Simulation summary

When the Sc4SbTe3 (100) surface (space group No. 139) (film 8.7 angstroms in thickness) is calculated with r2SCAN, the mean NN distance is 2.842 Å, the geometric slab thickness excluding atomic radii is 6.258 Å and the shortest interatomic distance d_min is 2.725 Å. We ran r2SCAN on a (110) slab of Li-Mo-Os-Al compound LiMoOsAl (space group No. 216) (film 10.6 angstroms in thickness) and found that its mean NN distance is 2.555 Å, its geometric slab thickness excluding atomic radii is 10.52 Å and its shortest interatomic distance d_min is 2.473 Å. When a (11-20) slab of Ru-Ag-Cu compound RuAgCu2 (space group No. 156) (film 4.0 angstroms in thickness) is calculated with PBEsol, the mean NN distance is 2.459 Å, the geometric slab thickness excluding atomic radii is 2.915 Å and the shortest interatomic distance d_min is 2.271 Å. We ran r2SCAN on a (10-10) slab of calcium iridium aluminum silicide Ca3IrAl3Si2 (space group No. 189) (film 17.8 angstroms in thickness) and found that its mean NN distance is 2.739 Å, its geometric slab thickness excluding atomic radii is 17.03 Å and its shortest interatomic distance d_min is 2.625 Å.